Computed values

## cesium silver fluoride Cs3AgF4 (space group #71), (100) face, 8.1 Å slab
HISS results
E_vac − E_CBM: 0.8 eV

## BaSr2Au3In9 (space group Fmm2)
HSE results
remark: doubtful: it includes the strain energy of another functional's geometry
alloy formation enthalpy from the I4mm parent compounds BaAuIn3 and SrAuIn3: 2.584 meV/atom

## Co-Ni compound Co5Ni (space group #189), (10-10) face, 7.4 Å slab
r²SCAN results
surface energy: 2.6 J/m²

## Mg-Pt-Pd compound Mg2Pt3Pd8 (space group #2), (010) face, 11.8 Å slab
GGA-PBEsol results
surface energy: 1.9 J/m²

## barium titanium oxide Ba3Ti2O6 (space group #139), (101) face, 11.7 Å slab
GGA-PBEsol results
surface energy: 0.9 J/m²

## bismuth gallium oxide Bi3GaO6 (space group #14)
HSE results
remark: doubtful
average electron effective mass: 1.24 mₑ

## Sr3CaZn4 (space group P4/mmm)
AM05 results
DOS near E_F (about ±0.4 eV): 0.625 states/eV per atom

## InGaNAs (space group #160), (11-20) face, 9.3 Å slab
r²SCAN results
E_vac − E_CBM: 4.6 eV

## Ti4NbCN4 (space group I4/mmm)
r²SCAN results
unit cell dimension a: 3.040 angstrom
unit-cell parameter c: 21.41 angstrom

## calcium manganese bromide Ca2MnBr6 (space group #12), ultrathin sheet, number of layers: 2
LDA results
VBM depth below vacuum: 6.4 eV

## francium platinum hydride Fr2PtH2 (space group #139)
HISS results
remark: doubtful
directionally averaged hole effective mass (harmonic mean): 2.522 mₑ

## Mg-Au-Cu-Sn compound Mg2Au4CuSn (space group #166), (10-10) face, 6.6 Å slab
HSE results
calculated E_g: 0.0 eV

## scandium cobalt zinc germanide ScCo2ZnGe2 (space group #164)
r²SCAN results
DOS near E_F (about ±0.4 eV): 0.619 states/eV per atom

## nickel aluminum arsenide Ni5AlAs (space group #123), v_{Al}^×, 28-atom supercell, elemental reference states
GGA-PBEsol results
defect formation enthalpy ΔH_f: 4.4 eV

## AgCu2Sn4 (space group R-3m)
GGA-PBEsol results
remark: doubtful
DOS near E_F (about ±0.2 eV): 0.414 states/eV per atom

## lanthanum silver aluminum germanide La3AgAl3Ge2 (space group #157)
r2SCAN+SOC results
DOS near E_F (about ±0.4 eV): 0.429 states/eV per atom

## yttrium palladium zinc silicide Y2Pd4ZnSi3 (space group #115), Y_{i}^×, 30-atom supercell
GGA-PBEsol results
DOS near E_F (about ±0.4 eV): 0.452 states/eV per atom

## magnesium iridium cobalt boride Mg2Ir5CoB2 (space group #127), v_{Co}^×, 40-atom supercell, elemental reference states
MACE-MPA-0 (machine-learned potential) results
defect formation enthalpy ΔH_f: 1.1 eV

## chalcopyrite CdGeP2 (space group I-42d), Si substituting for Cd, 1 in 10
HSE results
calculated maximum gap around the Fermi energy: 1.202 eV
calculated energy gap between occupied and unoccupied states: 0.000 eV
experimental value: undoped CdGeP2 (chalcopyrite, I-42d): band gap 1.8 eV (298 K)

## Ba-Ag-Zn compound Ba4AgZn (space group #123), Al_{Zn}, 1-in-4 replacement
r²SCAN results
substitution energy: 0.1 eV

## Ta-Mo-Co compound Ta2MoCo9 (space group #164), (0001) face, 12.4 Å slab
GGA-PBEsol results
surface energy: 3.0 J/m²

## Mg-Y-Ag compound Mg2YAg (space group #216), (110) face, 7.4 Å slab
HSE results
DOS near E_F (about ±0.2 eV): 0.640 states/eV per atom

## Hf-Mo-Pb compound Hf2MoPb (space group #123)
MN15-L results
DOS near E_F (about ±0.4 eV): 0.472 states/eV per atom

## Ca2ZnNAs (space group #123), P_{As}, 25% P substitution
LDA results
DOS near E_F (about ±0.4 eV): 0.111 states/eV per atom